{"formula": "ordered Hf0.75Ti0.25O2", "sg": "I-42m", "xc": "PBEsol", "orientationally averaged electronic relative permittivity εr,∞": 5.468, "static refractive index n(0) averaged over directions": 2.338, "optical anisotropy Δn (ne − no)": -0.132}
{"formula": "NaBiS2(11-20) surface", "sg": "R-3m", "case": "slab thickness = 12.0 Å", "xc": "PBEsol", "mean NN distance [Å]": 2.661, "vertical distance between the film's topmost and bottommost nuclei [Å]": 9.994, "shortest nearest-neighbor distance [Å]": 2.575}